First-principles data

Crystal  Space group  System  Theory  Surface energy γ [J m-2]
NiTeO4  #14  (010) facet  r2SCAN+U  1.16
WFeB  #62  (210) facet  DFT-r2SCAN  3.10